Q: What does mBJ give for hexagonal Al<sub>2</sub>BN<sub>3</sub> in P6<sub>3</sub>mc?
A: The CBM effective mass is 0.39 m_e.